According to DFT (r2SCAN), ZrIr2Pt [P4/mmm] has a ΔHf of -0.90 eV atom⁻¹.
According to DFT (r2SCAN), beryllium aluminum fluoride (BeAlF5) [P4/n] has a crystal density of 3.15 g cm⁻³, an energy above the convex hull of competing phases of 18 meV per atom and a cohesive energy per atom of 5.38 eV atom⁻¹.
According to DFT (r2SCAN), Gd2Mg3Si3O12 [I41/acd] (remark: the magnetic order is undecided) has a magnetization M of 0.00 μB per atom.
According to DFT (r2SCAN), the Mg-Pt-Sn compound MgPt4Sn7 [P-43m] has a magnetization M of 0.00 μB per atom.
At the r²SCAN+rVV10 level, lead protactinium oxide (Pb2Pa2O7) [Fd-3m] shows an average volume per atom of 16.8 Å^3/atom.
According to DFT (r2SCAN), scandium arsenide (Sc2As) [I4/mmm] has an average volume per atom of 19.9 Å^3/atom.
According to DFT (r2SCAN), CaPd3O4 [Pm-3n] (elements: metals) has a lowest energy change on exchanging the positions of two dissimilar atoms of 4.00 eV.
According to DFT (r2SCAN), interstitial B in Pt5Hg3 [P4/mmm] has a binding energy (BE) of one additional B atom of 1.74 eV and a relaxation volume of one B interstitial of 9.1 Å³.
According to r²SCAN+rVV10, the (121) surface of Mg2GeTe4 [Pnma] has an E_surf of 0.42 J/m^2.
According to HSEsol, SrLa12Sn2TcO24 [R-3] has a magnetization M of 0.12 μB per atom.
At the r²SCAN+rVV10 level, TlVO2F2 [Cmcm] shows a ΔHf of -2.42 eV atom⁻¹.
According to r²SCAN+U, MnTi2O6 [Pnnm] has a calculated bandgap of 1.55 eV.
According to DFT (r2SCAN), the Ba-La-Pd compound Ba3LaPd4 [P21/m] has a weighted surface energy γ̄ (Wulff shape) of 0.45 J/m^2, a Wulff area ratio A_{hkl}/A_total for the dominant form of 44 %, a flatness of the Wulff construction of 1.61, an equilibrium crystal shape (ECS) elongation of 1.15, a particle sphericity from the Wulff construction of 0.84 and a 5 nm particle formation energy of -0.523 eV atom⁻¹.
At the hybrid DFT (HSE06) level, Mg5Zn2AlSbTe7 [Pmm2] (carriers: holes) shows a minimum effective mass of holes over all directions at the HSE06 level of 0.19 m_0, an assured hole density-of-states effective mass (HSE06) of 0.72 m_0, a valence-band Nv*K* at the HSE06 level of 2.1, an assured valence-band Fermi surface complexity factor Nv*K* from HSE06 of 2.1 and a smallest HSE06-calculated vertical energy distance from the hole band to the next band near the VB edge of 0.09 eV.
According to DFT (r2SCAN), erbium yttrium copper oxide (ErY2CuO6) [C2/m] has a ΔHf of -3.07 eV atom⁻¹.
At the DFT (r2SCAN) level, the Ir-Ga compound Ir2Ga [Pm] shows a ΔHf of -0.26 eV atom⁻¹.